First-principles data

## Mg3P2O8 (space group Cmce)
MS-PBEl results
remark: doubtful
harmonic average of the effective mass of holes over crystal directions: 2.747 m₀

## SnRhHfLi (space group F-43m)
DFT (LDA) results
remark: doubtful
harmonic average of the effective mass of holes over crystal directions: 0.656 m₀

## Ga2SSe2 (space group C2/m), cell parameters taken from Sc2SSe2
evGW@r2SCAN results
computed energy gap: 1.25 eV

## Al8Ir (space group I4/mmm), pressure: 5 GPa
DFT-PBEsol results
cell volume per atom: 14.7 Å³ per atom